MgLa2Sn9 (No. 123), Ga_Sn (site 3 of 4), 1 in 18
functional: r²SCAN+D3(BJ)
density of states within about 0.4 eV of the Fermi energy: 0.465 states/eV per atom

ordered Ta0.5Nb1.5SnO6 (No. 1)
functional: r2SCAN
hole effective mass (harmonic mean over directions): 1.016 m_e
energy of mixing ΔE_mix (reference states: Ta2SnO6 and Nb2SnO6, both in space group C2/c): 0.174 meV per atom